DFT results

1. V_O near the m-HfO₂(001)/a-SiO₂ interface, 1.5 Å into the monoclinic HfO2 from interface 1: HISS (remark: one site in one model; a metastable level in HSE06; the defect moves or rebonds away from this site; its rebonding leaves an atom further out short of a bond; the same calculation in HSE06 missed its lab check) E(+1/0) − Ev, m-HfO₂ 4.55 eV, E(0/-1) − Ev, m-HfO₂ 6.40 eV
2. Ru atom dissolved interstitially in amorphous ZnSnO₃, charge +4, Fermi level at mid-gap, mean over cells' lowest sites: PBEsol on r²SCAN geometries (remark: not checked against measurements; a learned potential made the glass; charge or spin leaves the guest in some cells; an electronic state is unsure) solution energy with respect to elemental bulk Ru -1.07 eV, solution energy relative to a free Ru atom -8.84 eV
3. O interstitial in amorphous In-Ga-Zn-O (In:Ga:Zn = 4:1:1), at a site where it rests at charge 0 as a peroxide ion, with O bonded to Ga at 1.94 Å, Zn at 2.11 Å, In at 2.47 Å, and O bonded to In at 2.25 Å, In at 2.29 Å, Fermi level at the conduction band minimum, against ½O2: HSE06 (remark: a learned potential made the glass; not checked against measurements, and a related check on crystals missed; a single hole may be bound too weakly; one site in one model) formation energy at charge -1 0.23 eV
4. antipolar orthorhombic Pbca ZrO₂ with 1.56% uncompensated O vacancies on the O sites, clamped to the polar phase's (001) plane at 0% biaxial strain, in its own lowest orientation, Zr32O63 cell: r²SCAN+rVV10 ECN(Zr) 6.7, mean bond length around Zr 2.148 Å, ECN(O) 3.4, mean bond length around O 2.146 Å
5. GaN(0001) with three Cl for every four top Ga atoms, ligand transfer Cl* + Hacac → acac* + HCl, which hands acac to a top Ga atom (originally bonded to 3 N and 2 Cl), 1.05 nm² cell: rev-vdW-DF2//r²SCAN+rVV10 (remark: not checked against measurements; the polar slab has an unscreened field) energy of adsorption before the reaction step (negative if bound) -0.40 eV
6. quartz (SiO₂) (#154), Kᵢ–C_O, net spin 2 μB at charge +1 and 1 μB at charge 0, in a metastable form at charge +1: HISS (remark: a lower electronic state was found; one vibration describes it poorly; such values missed their lab check) dimensionless Huang–Rhys coupling constant S for the defect relaxing in charge state +1 from its charge 0 geometry 84, accepting-mode phonon energy ħΩ for charge state +1, along the +1/0 configuration coordinate 26 meV, dimensionless Huang–Rhys coupling constant S for the defect relaxing in charge state 0 from its charge +1 geometry 34, accepting-mode phonon energy ħΩ for charge state 0, along the +1/0 configuration coordinate 35 meV, emission linewidth at 0 K for electron capture by the +1 charge state 0.51 eV
7. gas-phase dissociative ionization e⁻ + ZnEt(NMe2) → ZnEt + NMe2⁺ (rearranged) + 2 e⁻: B2GP-PLYP-D3(BJ)//ωB97X-D3(BJ) (remark: not checked against measurements) thermodynamic threshold energy at 0 K 8.65 eV
8. clean (101̄0) surface of wurtzite ZnO, Cl atom (bonded to 2 Zn of the surface; Cl-surface Zn 2.25 to 2.47 Å) of the adsorbed product of the step TiCl3* → TiCl2* + Cl* (earlier: TiCl4 dissociates at its bond to Cl), coverage 0.75 per nm²: r²SCAN ΔSCF on r²SCAN+rVV10 geometries (remark: its lab check passed, but had no case like this; the product may have lower forms) Cl 2p3/2 core ionization energy (relative to the vacuum level of the surface with no adsorbate, calibrated using one experimental peak) 204.54 eV
9. amorphous In-Ga-Zn-O (In:Ga:Zn = 10:1:1), O atom (bonded to 3 In at 2.07 to 2.31 Å), defect-free, quenched sample 7: LAK on r²SCAN geometries (remark: such values missed their lab check; a learned potential made the glass) ¹⁷O C_Q 4.16 MHz
10. amorphous In-Ga-Zn-O (In:Ga:Zn = 2:3:1), Ga atom (bonded to 4 O; 3.88 Å from the defect) at an O vacancy with one H 2.6 Å away (charge -1; as H on metal; the missing O was bonded to 3 In; the metals nearest to the vacant site are In at 1.5 Å, In at 2.0 Å, In at 2.3 Å, Ga at 3.1 Å and Zn at 3.2 Å): LAK on r²SCAN geometries (remark: such values missed their lab check; a learned potential made the glass; metals trap two of the electrons, and in HSE06 such forms are almost never as stable as charge +1) ⁷¹Ga quadrupole coupling C_Q (eQV_zz/h) 16.2 MHz
11. hydroxylated m-HfO₂(001) (7.6 bridging OH nm⁻²), reaction O-H* + O-SiH(NMe2)2* → (O)2SiH(NMe2)* + HNMe2 (later ligand exchange; following O-H* + SiH(NMe2)3 → O-SiH(NMe2)2* + HNMe2; the grafted Si is bonded to one O of the surface), 1.06 nm² cell: HSE06-D3(BJ)//r²SCAN+rVV10 (remark: not checked against measurements) E(separated products) − E(initial state) 0.99 eV, energy of reaction to the separated products at the best site found 0.09 eV
12. reaction HfH(cyclo[CCHCHCHCH])(NH)* → HfH(NH)* + cyclo[CCHCHCHCH]* on Hf/N-terminated HfN(100): rev-vdW-DF2 (remark: a much lower path may exist) transition-state Hf–C bond length for the bond being broken 2.94 Å, magnitude of the TS imaginary frequency with the slab atoms held fixed 83 cm⁻¹, total net Bader charge of the adsorbed species in the TS geometry -1.49 e, ZPVE correction to the forward barrier height -0.13 eV
13. clean Ru(0001) surface, band of the skeletal bend at C bonded to O and Ru (mixed with the skeletal bend at Ru bonded to C and 9 Ru; 2 modes per cell) at the reacting site after the step CoCp(CO)2 → Co(C5H5)(CO)* + CO*, 1.0 nm² cell: rev-vdW-DF2 (remark: such values missed their lab check in r2SCAN+rVV10; the product may have lower forms) intensity-weighted centroid of the harmonic frequencies 412 cm⁻¹
14. (100)-oriented Si₀.₅Ge₀.₅ (2×1 reconstruction, starting termination of one H per dimer atom, subsequent HCl uptake of 1.6 nm⁻²), recoil ejection of H from the surface, kick along the outward normal to the H atom, which has 1 H-Ge bond to the surface and lies 0.49 Å below the highest atom, 1.22 nm² cell at 0 K, one trajectory after a recoil of 3.315 eV: r²SCAN molecular dynamics magnetisation integrated within the H's atomic spheres at t = 2.26 fs 0.00 μB, magnetisation integrated within the H's atomic spheres at t = 5.29 fs 0.00 μB, magnetisation integrated within the H's atomic spheres at t = 9.86 fs 0.33 μB, magnetisation integrated within the H's atomic spheres at t = 16.39 fs 0.36 μB
15. a Ga dangling bond (backed by three N) with added F near the interface of SiO2 on the polar faces of GaN, 0.7 Å into the GaN from interface 1, the Ga face, (0001), of GaN against SiO2: HSE06 (remark: one site in one model; the site was built around H, so may be tight; a lower structure may be missing; not checked against measurements) F binding energy (positive if bound) relative to interstitial F 4.9 Å into GaN, Fermi level at the GaN VBM 3.51 eV
16. an As vacancy near the interface of pseudomorphic In0.5Al0.5As on In0.5Ga0.5As(001), 9.5 Å into the In0.5Ga0.5As from interface 2, at a site bonded to 2 Ga + 2 In: HISS (remark: one site in one model; one charge is only metastable; the defect moves or rebonds away from this site; not converged with the cell's size; the same calculation in HSE06 missed its lab check) defect transition level (-1/-3) above EV of In₀.₅Ga₀.₅As 1.28 eV, defect transition level (-2/-3) above EV of In₀.₅Ga₀.₅As 1.14 eV